Calculated properties

At the r²SCAN with semicore states level, an O atom (bonded to 3 In and 1 Ga at 1.92 to 2.35 Å) in amorphous In-Ga-Zn-O (In:Ga:Zn = 4:1:1) (non-defective cell, melt-quench realization 4) (remark: such values missed their lab check; a learned potential made the glass; the sign means little, as η is near 1) shows a ¹⁷O quadrupolar coupling constant C_Q of 3.22 MHz.